Calculated properties

Titanium incorporated on the silicon sublattice complexed with boron incorporated on the silicon sublattice in β-silicon nitride (P63/m) (charge -1, atom: Ti with 5 N at 1.85 to 2.77 Å, part of the defect) was studied in r2SCAN ΔSCF (remark: such values missed their lab check, which had only other elements), where its Ti 2p BE shift referenced to the titanium-on-silicon defect with charge 0 equals -0.61 eV, its initial-state contribution to the Ti 2p core-level shift relative to substitutional Ti on the Si site in charge state 0 equals -0.57 eV and its final-state relaxation contribution to the Ti 2p BE shift (reference: Ti on the Si sublattice at charge 0) equals -0.04 eV.
perovskite-type BaTiO3 in which sodium replaces 4 of the barium atoms and tantalum replaces 4 of the titanium atoms in 8 formula units (one quasi-random cell, stress-free, space group Cc, pseudocubic axes a ≤ b ≤ c) was studied in r2SCAN+rVV10 (remark: not checked against measurements; the cell is polar, so this may be a frozen ferroelectric's response; includes local shifts around the defects), where its ionic contribution to the polarization based on formal charges equals 12.1 μC/cm2.
Within detailed balance with unit sticking on r2SCAN+rVV10//rev-vdW-DF2, HMe-amd adsorbed on Al-terminated Ni2Al3(10-11) (HMe-amd: N,N'-dimethylacetamidine) (remark: the same calculation in rev-vdW-DF2 missed its lab check on binding energies) is found to have a log10(k_d/s⁻¹) for desorption at 200 °C of -8.9, a log10(k_d/s⁻¹) for desorption at 300 °C of -3.8 and a log10(k_d/s⁻¹) for desorption at 400 °C of -0.3.
CdTe (F-43m) with I on 1.56% of the Te sites (2.3×10²⁰ cm⁻³) (periodic array of neutral dopants, at the undoped r2SCAN+rVV10 lattice, no spin-orbit coupling) was studied in r²SCAN (remark: not checked against measurements), where its E_F − E_CBM equals 0.769 eV.
Within r²SCAN, an In atom (neighbours O at 2.09, 2.10, 2.14, 2.17 and 2.49 Å; nearest metal Zn at 3.22 Å; 1.8 Å from the defect) at an O vacancy (charge +2; the missing O was bonded to 3 In; nearest metals In at 1.8 Å, In at 2.4 Å, In at 2.5 Å, In at 3.2 Å and In at 3.3 Å) in amorphous InGaZnO_x (In/Ga/Zn molar ratio 10/1/1) (remark: such values missed their lab check, which had only other elements; a learned potential made the glass) is found to have a C_Q (e²qQ/h) of ¹¹⁵In of -223 MHz and an EFG asymmetry parameter η of 0.37.
An O atom (bonded to 3 Ga and 1 Zn; to 2 Ga and 1 Zn without the defect; 3.05 Å from the defect) at an O vacancy (charge 0; the missing O was bonded to 2 Ga and 1 Zn; nearest metals Ga at 1.4 Å, Zn at 1.7 Å, Ga at 1.8 Å, Zn at 3.3 Å and Ga at 3.5 Å) in a-Ga-Zn-O (cation ratio Ga:Zn = 2:1) was studied in r²SCAN (remark: such values missed their lab check; a learned potential made the glass), where its nuclear quadrupole coupling constant C_Q of ¹⁷O equals 2.51 MHz and its EFG asymmetry parameter η equals 0.56.
AlP (space group F-43m) doped with 3.8×10²⁰ cm⁻³ S occupying 1.56% of the P sublattice (periodic array of neutral dopants, at the undoped r2SCAN lattice, no spin-orbit coupling) was studied in r²SCAN (remark: the same calculation in HSE06 missed its lab check), where its calculated energy gap change of the dopant-free host with an equal number of excess electrons in a homogeneous neutralizing background equals -0.005 eV, its conductivity effective mass of the undoped host with an equal electron concentration in jellium equals 0.386 m0 and its bare free-carrier plasmon energy of the impurity-free host with the same number of added electrons in jellium equals 1.16 eV.
the reaction AlH(CH3)2* → Al(CH3)2* + H* on Al/Ni-terminated NiAl(110) precovered with 2.4 (Cp) per nm² (1.64 nm² cell) was studied in r2SCAN+rVV10//rev-vdW-DF2 (remark: this method puts whole depositions too far uphill; the layer rearranges into a higher form than its reference, and a lower one may exist; the search may have missed a lower arrangement of the layer), where its reaction energy for separately adsorbed reactants and products equals -0.20 eV.
the reaction Hf(N(CH3)2)3(NH2)(Cp)* → Hf(HN(CH3)2)(N(CH3)2)2Cp(NH)* on Hf/N-terminated HfN(100) was studied in harmonic transition-state theory on rev-vdW-DF2 (remark: this method missed its lab check on barriers; a much lower path may exist), where its log10 of the forward rate constant in s⁻¹ at 200 °C equals -4.8, its log10 of the forward rate constant in s⁻¹ at 300 °C equals -1.5, its log10 of the forward rate constant in s⁻¹ at 400 °C equals 0.8 and its log₁₀ of the backward rate constant k_b (s⁻¹) at 300 °C equals -2.1.
the reaction AlH3(N(CH3)3)* → AlH2(N(CH3)3)* + H* on Al-terminated Al3Ti(110) precovered with 15.0 F per nm² (1.4 nm² cell) was studied in harmonic transition-state theory on RPBE//rev-vdW-DF2 (remark: the layer has a lower arrangement that the search missed; the barrier may be far too high, as the path may not begin at the reactant's lowest pose; the surface itself rearranges; counts from the reactant's rearranged layer; the top may be too high, as its layer is in a higher form than the reactant's; may include a further rebuilding of the surface; any barrier to entering the layer is left out; may be too fast, as any rise to the separated fragments isn't counted), where its log10 of the reactive sticking coefficient at 300 °C, neglecting site blocking by the layer equals -17.3.
a dangling O bond (one Si back-bond) in the near-interface region of SiO2 on Si(111) (4.2 Å into the amorphous SiO2 from interface 1, Fermi level at the VBM of Si, against H2 molecules) was studied in HSE (remark: one site in one model; the defect moves or rebonds away from this site; its rebonding leaves an atom further out short of a bond; not checked against measurements), where its defect formation energy from the H-passivated site, charge state 0 equals 0.47 eV.
Within one-shot HSE06 on r2SCAN+rVV10 orbitals and geometries, a self-standing CeO2(111) film of 6 cationic layers derived from the bulk Fm-3m fluorite structure (1×2 cell, bare) (remark: not checked against measurements; the k-mesh can miss a band edge) is found to have a mean IE of the two faces of 7.17 eV.
F on O's site in amorphous In-Ga-Zn oxide (In:Ga:Zn = 1:3:6) (at an O site originally bonded to Ga at 1.82 Å, Zn at 1.87 Å, Zn at 1.94 Å) was studied in DD-PBE0 (remark: a learned potential made the glass; not checked against measurements; one site in one model), where its Fermi level, counted upwards from the conduction band minimum, at which the ion takes two electrons and parts into a neutral O vacancy and a distant ion (charge +1) equals -0.54 eV.
A vacancy of C next to a vacancy of C in C (Fd-3m) (charge -1, spin 1/2, about Cs symmetry, nucleus: C with 4 C at 1.54 to 1.55 Å, 5.3 Å from the atom with the most spin, mean of 2 alike) was studied in HSE (remark: may be spin-contaminated), where its A(¹³C) principal value (smallest in magnitude) equals -23.7 MHz, its principal ¹³C hyperfine coupling constant of intermediate magnitude equals -24.0 MHz, its largest-magnitude principal value of the ¹³C hyperfine tensor equals -35.7 MHz and its core contribution to A_iso(¹³C) equals 3.78 MHz.
Zr(NMe2)4 adsorbed on hydroxylated bixbyite In2O3(111), with 3.4 bridging OH per nm² (coverage 0.56 per nm², reacted: ZrC8H25N4 (with H from the surface, on In and O)) was studied in rev-vdW-DF2//r2SCAN+rVV10 (remark: not checked against measurements; other products may be lower), where its reactive adsorption energy from the gas (negative if exothermic) equals -2.31 eV.
The etch step (*O)SiF3 + Cl2(g) → *OCl + SiClF3(g) (Cl2 breaking the last Si-O back bond; once the site has reacted with 3 HF) on bare α-quartz SiO2(0001), closed by siloxane bridges (1.44 nm² cell) was studied in rev-vdW-DF2//r2SCAN+rVV10 (remark: r2SCAN+rVV10 missed its lab check on barriers; a lower path may exist), where its activation energy from the adsorbed state equals 2.49 eV, its ΔE_TS vs. isolated reactants equals 2.27 eV, its ΔE‡_rev (adsorbed products → TS) equals 1.24 eV and its effective barrier (largest energy rise from an earlier to a later state along the pathway, including desorption) equals 2.49 eV.
Within r2SCAN+rVV10 on r2SCAN geometries, the recoil ejection of SiCl from the surface of Si0.5Ge0.5(100)-(2×1), with one Cl on each dimer atom (kick along the outward normal to the group SiCl as a whole, which has 2 Si-Si and 1 Si-Ge bonds to the surface and whose Si lies 2.10 Å below the highest atom, 1.22 nm² cell at 0 K) (remark: not checked against measurements) is found to have an unrelaxed binding energy of SiCl (cost of removal as a neutral unit, all atoms fixed) of 6.28 eV.
A Cl atom (in Cl4Ta; bonded to Ta; one of 4 alike) of the adsorbed product of the step O-H* + TaCl5 → O-TaCl4* + HCl on hydroxylated hexagonal La2O3(0001), with 10.0 OH per nm² (coverage 0.83 per nm²) was studied in r2SCAN ΔSCF on r2SCAN+rVV10 geometries (remark: not checked against measurements; one of several forms of this termination; the surface is metastable, as it has a lower form; the product may have lower forms; a little less sure, as it converged slowly), where its E_B(Cl 2p3/2) minus mean E_B of the 5 Cl bonded to Ta in gaseous TaCl5 equals -2.26 eV and its final-state relaxation contribution to the Cl 2p3/2 core-level binding-energy shift vs. gaseous TaCl5 (Cl bonded to Ta, mean over 5 such atoms) equals -0.80 eV.
Within RPBE//rev-vdW-DF2, CH3CH(CH3)NH2* → CH3CH(CH3)NH* + H*, Al/Cu-terminated θ-CuAl2(101) (remark: not checked against measurements) is found to have a reaction energy for separately adsorbed reactants and products of -0.12 eV.
Within PBEsol on r2SCAN geometries, chromium diffusing by the vacancy mechanism in titanium monosilicide (Pnma) (on Ti's site, paired with a vacancy of Ti, axes b < c < a) (remark: not checked against measurements) is found to have an impurity–vacancy binding energy (positive if attractive) of 0.28 eV.
the acid dissociation [Cr(C3H2O4)(H2O)4]⁺ ⇌ [Cr(C3H2O4)(OH)(H2O)3] + H⁺ in water (ligand, in any protonation state: malonate) was studied in ωB97M-V/SMD//B3LYP-D4 with no outer waters and a literature proton hydration energy (remark: this method missed its lab check; the method's mean absolute error on like measurements is 4.1 log units), where its pK_a at 25 °C equals 0.5 and its Δ_rG⦵(25 °C) equals 2.8 kJ/mol.
Within ωB97M-V//ωB97X-D3(BJ), the gas-phase ion-pair formation e⁻ + Zr(SiMe3)(OMe)3 → Zr(OMe)3⁺ + SiMe3⁻ + e⁻ (remark: not checked against measurements) is found to have a thermodynamic threshold energy at 0 K of 7.53 eV.
the reaction MoCp(CO)2(NO)* + H* → Mo(CO)2(NO)* + CpH* on Mo(321) precovered with 10.8 H per nm² (1.67 nm² cell) was studied in harmonic transition-state theory on RPBE//rev-vdW-DF2 (remark: an adsorbed state may be short-lived; the layer rearranges into a higher form than its reference, and a lower one may exist; only an estimate, as no saddle converged; may be too fast, as any rise to the separated fragments isn't counted; further bonds break past the saddle), where its log10 of the forward rate constant in s⁻¹ at 200 °C, per site at unit coverages equals -13.1, its log10 of the forward rate constant in s⁻¹ at 300 °C, per site at unit coverages equals -8.2 and its log10 of the forward rate constant in s⁻¹ at 400 °C, per site at unit coverages equals -4.8.
the gas-phase oxidative addition MoHCp(CO)2 + H2O → MoH2Cp(OH)(CO)2 was studied in PW6B95-D3(BJ)//ωB97X-D3(BJ) (remark: the same calculation in ωB97M-V missed its lab check on activation energies), where its 298 K activation enthalpy for the singlet channel measured from the separated-reactant asymptote equals 33.1 kJ/mol.
A Ga atom (bonded to 4 O; to 5 O without the defect; 2.31 Å from the defect) at an O vacancy (charge +2; the missing O was bonded to 3 In and 1 Ga; nearest metals In at 2.0 Å, In at 2.1 Å, Ga at 2.3 Å, In at 2.5 Å and Ga at 3.3 Å) in a-In-Ga-O (cation ratio In:Ga = 1:1) was studied in r²SCAN (remark: not checked against measurements; a learned potential made the glass; without the cell's charged background, about 0.2 eV higher per unit of positive charge; with the core hole its sign may differ), where its Ga 1s XPS binding energy shift (initial-state approximation) referenced to the mean of all Ga sites in the defect-free film equals 0.50 eV and its Ga 1s binding energy shift without final-state effects, relative to the same atom in the absence of the defect equals 0.35 eV.
One impact of a neutral 15 eV Ar atom on self-supported h-BN sheet one atomic layer thick (incident along the normal, on a line that passes 0.71 Å from B at the top and 0.73 Å from N at the top, slab at 0 K) was studied in r2SCAN molecular dynamics (remark: one trajectory, not a mean), where its kinetic energy of all atoms neither sputtered nor reflected at the end of the run (182 fs) equals 7.04 eV, its rise in the system's potential energy when the run ends at 182 fs equals 6.11 eV and its energy extracted by the damping forces emulating the rest of the solid over the whole 182 fs run equals 0.71 eV.
Within LC-ωPBE-D3(BJ)/SMD//B3LYP-D4, the aqueous cleavage of the Si-O bond of Si(CH3)(OH)2-OSi(OH)3 (a cluster model of a low-k organosilicate) by two HF (3 further explicit waters, etchant at 1 mol/L, its parts already together, associative path) (remark: this method missed its lab check; the change with temperature is unreliable) is found to have a per-bond log10 TST rate (rate in s⁻¹) for 1 M preassociated etchant at T = 80 °C of 0.8.
GaAs (space group F-43m) doped with 3.4×10²⁰ cm⁻³ Hf occupying 1.56% of the Ga sublattice (periodic array of neutral dopants, at the undoped r2SCAN lattice, no spin-orbit coupling) was studied in TASK on r2SCAN geometries (remark: not checked against measurements), where its electron–dopant coupling strength (RMS matrix element × cell volume, Δk = 0.96 Å⁻¹, 0.43 eV from the CB edge) equals 57 eV Å³.
A native fluorine interstitial complexed with oxygen incorporated on the fluorine sublattice in fluorite calcium fluoride (charge 0, C3v symmetry, atom: the defect's F, with 1 O, 7 F and 3 Ca as neighbours) was studied in r²SCAN (remark: the ground state's spin is unsure; the defect has a further local mode, which wasn't calculated), where its ω_E (stiffest axis, all other atoms clamped) equals 608 cm-1, its ν̃_E (intermediate-stiffness axis, all other atoms fixed) equals 294 cm-1 and its Einstein wavenumber along the softest principal axis (all other atoms fixed) equals 293 cm-1.
t-phase Hf0.5Zr0.5O2 (P42/nmc) with 6.25% Pr (cation-site basis) and 1.56% compensating O vacancies (O-site basis) (stress-free, one quasi-random Hf15Zr15Pr2O63 cell) was studied in HSE06 on r2SCAN+rVV10 geometries (remark: the same calculation in r2SCAN+rVV10 missed its lab check; the tetragonal cell is distorted, and is tetragonal only on average), where its energy relative to the polar orthorhombic Pca2_1 phase equals 18.1 meV per formula unit.
Within HSE, Re on Ti's site in tetragonal SrTiO3 (I4/mcm) (net spin 2 μB at charge +1 and 3 μB at charge 0) (remark: the carrier changes its orbital on the way; depends on the cell's size; may include a distortion of the host itself; such barriers missed their lab check, and real ones can be far lower) is found to have a classical thermal barrier for electron capture from the 1D configuration-coordinate model, starting charge state +1 of 0.00 eV, a Marcus-theory energy barrier to electron capture, initial charge +1 of 0.00 eV and an E_b (Marcus), hole capture, q = 0 of 0.70 eV.
Within LAK, interstitial H in a stack of amorphous Ta2O5 between TiN(001) electrodes with 5.2 more O per nm² (3.3 Å inside the electrode from interface 1, 8.6×10¹³ per cm²) (remark: one site in one model; only its sign was checked against measurements) is found to have a Δφ_bn (positive if EWF rises) of 0.01 eV.